Computed values

crystal	system	functional	result
gaseous Pd(MeCp)(allyl)	name: (allyl)(methylcyclopentadienyl)palladium	ωB97M-V without VV10//ωB97X-D3(BJ)	dipole moment 1.16 D
gaseous Nb(CH3)4F	-	ωB97X-D3(BJ)	dipole moment 0.61 D
gaseous Mn(C5H5)(C3H4)(CO)2 (C3H4 has SMILES C=C=C)	from the P21/c structure with 8 formula units per primitive unit cell	rev-vdW-DF2	dipole moment 3.68 D; average manganese–carbon bond length 2.045 Å